First-principles data

* Nb5Te4 (space group I4/m): MS1 electronic DOS in a window of about ±0.4 eV centered on the Fermi energy 0.572 states/eV per atom
* orthorhombic GeNTi$_{3}$ (space group Cmcm, No. 63), neutral Ti vacancy defect (Vac$_{\mathrm{Ti}}$) (15-fold site), 30-atom cell: PBEsol electronic DOS in a window of about ±0.4 eV centered on the Fermi energy 0.617 states/eV per atom
* AuAl (space group Pnma), Fe substituting for Au, 25% Fe: PBEsol electronic DOS in a window of about ±0.4 eV centered on the Fermi energy 0.415 states/eV per atom, electron spin polarization in an energy window around E$_{F}$ -37.43 %, total spin magnetic moment of the cell 1.358 μ_B, maximum local spin moment 1.546 μ_B
* Pt5Se9Te (space group P3m1), neutral Se vacancy (site 6 of 9), 60-atom cell: MS-B86bl electronic DOS in a window of about ±0.4 eV centered on the Fermi energy 0.254 states/eV per atom
* NpN (space group Fm-3m), Ti substituting for Np, 1 in 16: PBEsol electronic DOS in a window of about ±0.4 eV centered on the Fermi energy 1.876 states/eV per atom, electron spin polarization in an energy window around E$_{F}$ 66.54 %, total spin magnetic moment of the cell 40.76 μ_B, maximum local spin moment 2.386 μ_B
* NiAgRuCu2Al5 (space group Cm): MS-PBEl electronic DOS in a window of about ±0.4 eV centered on the Fermi energy 0.345 states/eV per atom
* trigonal Pt$_{3}$Te$_{8}$Ti (space group P-3m1, No. 164), Pt-site Rh (Rh$_{\mathrm{Pt}}$) (site 1 of 2), 1 in 12: optB88-vdW electronic DOS in a window of about ±0.4 eV centered on the Fermi energy 0.504 states/eV per atom
* tetragonal CrRh$_{2}$Sn (space group P4/mmm, No. 123), Rh-site Ru (Ru$_{\mathrm{Rh}}$), 1 in 16: N12 electronic DOS in a window of about ±0.4 eV centered on the Fermi energy 0.783 states/eV per atom, electron spin polarization in an energy window around E$_{F}$ 54.00 %, total spin magnetic moment of the cell 27.24 μ_B, maximum local spin moment 2.991 μ_B
* hexagonal Ge$_{3}$Y$_{5}$ (space group P6$_{3}$/mcm, No. 193), Ge-site As (As$_{\mathrm{Ge}}$), 1 in 12: r²SCAN electronic DOS in a window of about ±0.4 eV centered on the Fermi energy 0.548 states/eV per atom
* Co2Ru4Ge2Si (space group Amm2): HISS electronic DOS in a window of about ±0.4 eV centered on the Fermi energy 0.338 states/eV per atom, electron spin polarization in an energy window around E$_{F}$ -19.57 %, maximum local spin moment 2.169 μ_B
* cubic Co$_{7}$Ir (space group Fm-3m, No. 225), neutral Co vacancy defect (Vac$_{\mathrm{Co}}$) (next to 12 Co), 32-atom cell: r²SCAN electronic DOS in a window of about ±0.4 eV centered on the Fermi energy 0.750 states/eV per atom, electron spin polarization in an energy window around E$_{F}$ -60.90 %, maximum local spin moment 2.016 μ_B
* triclinic C$_{3}$Ge$_{3}$Si$_{4}$Sn$_{2}$ (space group P1, No. 1), neutral C vacancy defect (Vac$_{\mathrm{C}}$) (next to 3 Si and 1 Sn), 24-atom cell: HSE06 electronic DOS in a window of about ±0.4 eV centered on the Fermi energy 0.107 states/eV per atom
* rhombohedral Ba$_{3}$Cu$_{3}$Si$_{2}$ (space group R-3m, No. 166), neutral Ba vacancy defect (Vac$_{\mathrm{Ba}}$) (18-fold site), 32-atom cell: HSE06 electronic DOS in a window of about ±0.4 eV centered on the Fermi energy 0.277 states/eV per atom
* TiNi4Au (space group F-43m), neutral Ni vacancy, 24-atom cell: PBEsol electronic DOS in a window of about ±0.4 eV centered on the Fermi energy 0.895 states/eV per atom
* tetragonal Ca$_{4}$Pd$_{3}$Sb$_{8}$ (space group P-4m2, No. 115): LDA electronic DOS in a window of about ±0.4 eV centered on the Fermi energy 0.617 states/eV per atom
* CaNbSi2O7 (space group C2), neutral H interstitial, 33-atom cell: rev-vdW-DF2 electronic DOS in a window of about ±0.4 eV centered on the Fermi energy 0.501 states/eV per atom